Relaxed structures from a DFT study of TiF4 adsorbed on Al-terminated Al3Ti(110) precovered with 5.7 C2H5 per nm²

They can include metastable forms and reference structures, such as a clean host or a free molecule. Learned potentials proposed many of the starting structures, and made any amorphous part.

A slab (Al66C16F4H40Ti19), relaxed in rev-vdW-DF2 with the first 48 atoms held:
145
Lattice="10.842 0 0 -2.7105 12.9145 0 0 0 30" pbc="T T F"
Al 1.355 2.152 6
Al 4.066 2.152 6
Al 6.776 2.152 6
Al 9.487 2.152 6
Al -1.355 6.457 6
Al 1.355 6.457 6
Al 4.066 6.457 6
Al 6.776 6.457 6
Al -1.355 10.762 6
Al 1.355 10.762 6
Al 4.066 10.762 6
Al 6.776 10.762 6
Al 0 0 7.355
Ti 2.711 0 7.355
Al 5.421 0 7.355
Ti 8.132 0 7.355
Ti 0 4.305 7.355
Al 2.71 4.305 7.355
Ti 5.421 4.305 7.355
Al 8.132 4.305 7.355
Al 0 8.61 7.355
Ti 2.711 8.61 7.355
Al 5.421 8.61 7.355
Ti 8.131 8.61 7.355
Al 1.355 2.152 8.71
Al 4.066 2.152 8.71
Al 6.776 2.152 8.71
Al 9.487 2.152 8.71
Al -1.355 6.457 8.71
Al 1.355 6.457 8.71
Al 4.066 6.457 8.71
Al 6.776 6.457 8.71
Al -1.355 10.762 8.71
Al 1.355 10.762 8.71
Al 4.066 10.762 8.71
Al 6.776 10.762 8.71
Ti 0 0 10.066
Al 2.711 0 10.066
Ti 5.421 0 10.066
Al 8.132 0 10.066
Al 0 4.305 10.066
Ti 2.71 4.305 10.066
Al 5.421 4.305 10.066
Ti 8.132 4.305 10.066
Ti 0 8.61 10.066
Al 2.711 8.61 10.066
Ti 5.421 8.61 10.066
Al 8.131 8.61 10.066
Al 6.783 2.15 11.293
Al 1.364 6.455 11.283
Al -1.355 10.761 11.346
Al 1.35 10.758 11.339
Al 1.362 2.121 11.443
Al 6.775 6.486 11.448
Al 4.093 2.121 11.462
Al 9.476 2.179 11.467
Al 4.06 6.446 11.48
Al -1.332 6.477 11.454
Al 4.057 10.766 11.456
Al 6.774 10.775 11.459
Ti 8.125 0.013 12.744
Ti 0.041 4.295 12.741
Ti 5.461 4.299 12.743
Ti 2.689 8.614 12.737
Ti 8.156 8.649 12.728
Ti 0.012 12.873 12.718
Al 0.001 8.585 12.89
Al 2.721 12.884 12.898
Al 10.826 0.032 12.952
Al 2.751 4.175 12.993
Al 8.175 4.444 12.998
Al 5.413 8.642 13.012
Al 1.394 6.426 13.834
Al 6.81 2.168 13.856
Al -1.322 10.749 13.965
Al 1.335 10.751 13.955
Al 1.377 2.103 14.267
Al 4.144 2.131 14.278
Al 9.469 2.249 14.28
Al 4.038 6.307 14.286
Al -1.264 6.526 14.286
Al 6.786 6.516 14.269
Al 4.031 10.785 14.306
Al 6.832 10.758 14.32
H 1.915 0.396 16.046
H 5.466 0.855 16.022
H 0.201 0.738 16.078
C 1.19 1.228 16.12
H 8.214 3.543 16.057
C 4.661 1.594 16.181
C 9.024 2.802 16.192
H 2.598 4.092 16.195
H 1.435 5.411 16.206
C 6.659 7.073 16.234
H 1.26 7.63 16.196
H 0.031 8.89 16.209
C 3.549 6.054 16.252
C -0.815 6.875 16.258
H 7.355 7.925 16.298
C 7.027 10.879 16.344
C 3.673 11.095 16.292
H 2.74 11.685 16.342
H 5.66 7.518 16.374
H -1.649 11.213 16.536
H 3.828 1.024 16.621
H 9.886 3.386 16.557
C 2.417 5.1 16.603
C 0.27 7.889 16.606
H 6.716 11.899 16.619
H 5.99 3.248 16.691
H 4.472 5.687 16.718
H -0.581 5.889 16.697
H 3.363 7.056 16.673
H 9.091 7.201 16.725
H 4.464 11.756 16.679
H 2.704 9.209 16.806
H 8.696 9.52 16.752
H 6.275 10.198 16.773
H 7.766 1.132 16.85
C 8.396 10.562 16.944
C 5.154 2.682 17.132
C 8.604 1.748 17.216
H 7.91 5.546 17.211
H 4.441 9.226 17.157
C 3.53 9.845 17.159
C 6.94 6.049 17.335
H 4.369 3.41 17.378
H 6.181 5.257 17.364
H 9.428 1.062 17.462
C 1.357 1.952 17.454
H 0.695 2.825 17.547
H 2.383 2.311 17.603
H 2.292 4.997 17.696
H 0.39 7.988 17.7
H 8.417 10.714 18.039
H 5.518 2.257 18.083
H 8.278 2.211 18.163
H 3.321 10.1 18.212
H 1.125 1.278 18.297
H 6.942 6.527 18.331
F 6.299 8.824 19.902
F 9.079 8.127 20.016
Ti 7.715 8.744 20.952
F 8.093 10.358 21.549
F 7.393 7.672 22.312

A slab (Al66C16H40Ti18), relaxed in rev-vdW-DF2 with the first 48 atoms held:
140
Lattice="10.842 0 0 -2.7105 12.9145 0 0 0 27.5" pbc="T T F"
Al 1.355 2.152 6
Al 4.066 2.152 6
Al 6.776 2.152 6
Al 9.487 2.152 6
Al -1.355 6.457 6
Al 1.355 6.457 6
Al 4.066 6.457 6
Al 6.776 6.457 6
Al -1.355 10.762 6
Al 1.355 10.762 6
Al 4.066 10.762 6
Al 6.776 10.762 6
Al 0 0 7.355
Ti 2.711 0 7.355
Al 5.421 0 7.355
Ti 8.132 0 7.355
Ti 0 4.305 7.355
Al 2.71 4.305 7.355
Ti 5.421 4.305 7.355
Al 8.132 4.305 7.355
Al 0 8.61 7.355
Ti 2.711 8.61 7.355
Al 5.421 8.61 7.355
Ti 8.131 8.61 7.355
Al 1.355 2.152 8.71
Al 4.066 2.152 8.71
Al 6.776 2.152 8.71
Al 9.487 2.152 8.71
Al -1.355 6.457 8.71
Al 1.355 6.457 8.71
Al 4.066 6.457 8.71
Al 6.776 6.457 8.71
Al -1.355 10.762 8.71
Al 1.355 10.762 8.71
Al 4.066 10.762 8.71
Al 6.776 10.762 8.71
Ti 0 0 10.066
Al 2.711 0 10.066
Ti 5.421 0 10.066
Al 8.132 0 10.066
Al 0 4.305 10.066
Ti 2.71 4.305 10.066
Al 5.421 4.305 10.066
Ti 8.132 4.305 10.066
Ti 0 8.61 10.066
Al 2.711 8.61 10.066
Ti 5.421 8.61 10.066
Al 8.131 8.61 10.066
Al 1.354 2.158 11.275
Al 4.061 6.455 11.271
Al 1.357 10.769 11.329
Al 4.058 10.771 11.337
Al 4.042 2.173 11.442
Al 6.767 2.169 11.427
Al 6.763 10.753 11.446
Al 9.497 2.136 11.467
Al 1.371 6.449 11.459
Al 6.76 6.442 11.455
Al 9.485 6.448 11.45
Al -1.343 10.755 11.454
Ti 2.698 0.009 12.705
Ti 8.1 -0.001 12.729
Ti 0.009 4.283 12.728
Ti 5.388 4.307 12.748
Ti 2.71 8.651 12.726
Ti 8.12 8.611 12.78
Al 2.698 4.3 12.909
Al 5.391 0.138 12.989
Al 8.136 4.28 12.966
Al 5.433 8.683 12.967
Al 8.106 12.785 12.954
Al -0.016 8.552 13.054
Al 1.319 2.128 13.833
Al 4.02 6.533 13.816
Al 1.369 10.782 13.923
Al 4.017 10.83 13.945
Al 6.762 2.186 14.238
Al 6.745 6.525 14.192
Al 9.51 2.05 14.289
Al 4.004 2.213 14.295
Al 1.375 6.395 14.257
Al 9.483 6.417 14.285
Al -1.323 10.749 14.309
Al 6.718 10.749 14.329
H 5.345 4.874 15.675
C 6.138 5.609 15.926
H 2.068 2.387 15.975
H 3.081 5.76 16.122
H 0.046 1.058 16.213
C 10.013 1.733 16.241
C 3.13 2.1 16.163
H 7.001 4.983 16.203
C 2.057 6.181 16.173
C 6.706 2.175 16.27
C 9.443 6.449 16.322
C 6.411 10.678 16.344
C -1.042 11.25 16.274
H 1.105 11.729 16.302
H -1.366 12.305 16.326
H 3.072 1.02 16.383
H 4.813 9.186 16.425
H 8.184 8.226 16.487
H 2.588 8.277 16.523
H 4.217 10.857 16.481
H 7.299 0.095 16.559
H 5.549 0.34 16.561
H 7.644 2.625 16.629
H 5.912 2.864 16.582
H 0.259 3.6 16.602
H -0.933 8.564 16.574
H 9.209 1.141 16.708
H 1.465 5.381 16.651
H 8.691 5.72 16.658
H -0.44 6.08 16.709
H 6.623 11.691 16.731
H 7.185 10.019 16.765
H 0.731 10.073 16.828
C 5.04 10.192 16.811
C 6.506 0.789 16.876
H 4.823 7.099 16.863
C 9.139 7.838 16.874
H -1.752 10.681 16.89
C 0.367 11.112 16.853
C 2.06 7.45 17.026
C -0.51 2.971 17.08
C 5.69 6.469 17.11
H 9.449 3.613 17.218
H 3.778 3.933 17.204
H 1.037 7.798 17.227
C 3.556 2.876 17.416
H 6.49 7.142 17.449
H 4.445 2.432 17.883
H 4.963 10.145 17.912
H 0.421 11.446 17.905
H 6.511 0.809 17.981
H 5.396 5.841 17.971
H 2.548 7.29 18.004
H 9.085 7.852 17.978
H -0.141 2.704 18.086
H 2.753 2.862 18.172
